Calculated properties

In3AlN4 (No. 160), -0.8% isotropic strain within the (0001) plane / GFN1-xTB (tight binding) / volume per atom: 16 Å³ per atom
boron nitride, freestanding sheet / PET-MAD-S 1.6 (machine-learned potential) / mean 2D Young's modulus: 246.7 N/m
SnSi7 (P-4m2) / PET-OMat-S (machine-learned potential) / volume per atom: 22 Å³ per atom
MoAsBr (No. 160), 2 GPa / PBE+D3(BJ) / a-axis lattice constant: 3.237 Å / cell parameter along the c axis: 18.94 Å / ρ: 7.267 g cm⁻³ / average distance from each atom to its closest neighbor: 2.555 Å / d_min(Br–first shell): 2.581 Å / longest Br bond length in the first coordination shell: 2.581 Å
BaLaBiI8 (No. 5) / MACE-MPA-0 (machine-learned potential) / formation energy per atom: -1.3 eV/atom
Cu6SnGa (No. 25) / GGA-PBEsol / volume per atom: 13 Å³ per atom
magnesium tin nitride (No. 156) / SevenNet-l3i5 (machine-learned potential) / formation energy per atom: -0.3 eV/atom
Sr2HfZrO6 (No. 225) / GGA-PBE / calculated band gap Eg: 3.5 eV